YRh3P in I4mm, (100) slab, 7.9 Å film by r²SCAN+SOC (remark: doubtful: it includes the strain energy of another functional's geometry) => surface energy σ 1.79 J/m2
Ni3Si4 in C2/m, (010) slab, 7.2 Å film by MS1 (remark: doubtful: it includes the strain energy of another functional's geometry) => surface energy σ 1.91 J/m2
MgIn2Po4 in I-42m, (101) slab, 11.4 Å film by HISS (remark: doubtful: it includes the strain energy of another functional's geometry) => surface energy σ 0.33 J/m2
Ta2Ti3C5 in Immm, (001) surface, 7.7 Å film by MS0 (remark: doubtful: it includes the strain energy of another functional's geometry) => surface energy σ 3.59 J/m2